Simulation summary

| Compound | Case | Functional | Remark | Result |
|---|---|---|---|---|
| a-SiO2 functionalized with OH at 4.1 groups/nm² | surface O atom (bonded to H and Si, and to Ga of the adsorbate; donating an H bond to O; 0.1 Å below the adsorbate-free surface's top heavy atom) beside intact adsorbed GaCl3, θ = 0.69 nm⁻² | r2SCAN ΔSCF on r2SCAN+rVV10 geometries | its lab check passed, but had no case like this; one small patch, and a learned potential made the glass; the surface is metastable, as it has a lower form | oxygen 1s ionisation energy referred to the adsorbate-free surface's vacuum level after calibration against a single measured line 539.02 eV; O 1s relative binding energy (substrate line set to zero) 0.81 eV; ΔBE_initial(O 1s) vs. substrate peak 0.84 eV; ΔBE_final(O 1s) vs. substrate peak -0.03 eV |
| reduced-density amorphous InGaZnO4 (ρ = 5.24 g cm⁻³) | Ga atom (bonded to 4 O; 3.10 Å from the defect) at interstitial H (charge -1; as a hydroxyl; nearest metals Ga at 2.4 Å, Zn at 2.5 Å, Ga at 3.1 Å, Ga at 3.6 Å and Zn at 3.6 Å) | LAK on r2SCAN geometries | such values missed their lab check; a learned potential made the glass; it may ionize in a larger cell; metals trap two of the electrons, and in HSE06 such forms are almost never as stable as charge +1; includes a lasting rearrangement of the glass | ⁷¹Ga NMR quadrupolar coupling parameter C_Q -14.7 MHz |